First-principles data

hydroxylated β-Ga2O3(010), with 5.8 terminal OH and 5.8 bridging OH per nm², surface Ga atom (bonded to 5 O, and to F of the adsorbate; 1.9 Å below the adsorbate-free surface's top heavy atom; Ga-O 1.88 to 2.12 Å, Ga-adsorbate F 2.06 Å) beside intact adsorbed MoF6, coverage 0.73 per nm² by PBEsol ΔSCF on r2SCAN+rVV10 geometries (remark: its lab check passed, but had no case like this; at best metastable, as a reacted form is lower; a bond of the surface opens) → E_B(Ga 2p3/2) − E_B(substrate Ga 2p3/2) 0.54 eV
am-InGaZnO4 with a surface OH concentration of 6.9 per nm², surface Ga atom (bonded to 3 O, and to N of the adsorbate; 1.4 Å below the adsorbate-free surface's top heavy atom) beside the adsorbed product of the step O-H* + O-Zr(C5H5)(NMe2)2* → (O)2Zr(C5H5)(NMe2)* + HNMe2 (earlier: ZrCp(NMe2)3 binds at O-H and loses NMe2 as HNMe2), coverage 0.86 per nm² by PBEsol ΔSCF on r2SCAN+rVV10 geometries (remark: its lab check passed, but had no case like this; one small patch, and a learned potential made the glass; the surface is metastable, as it has a lower form; the product may have lower forms) → E_B(Ga 2p3/2) − E_B(substrate Ga 2p3/2) 0.96 eV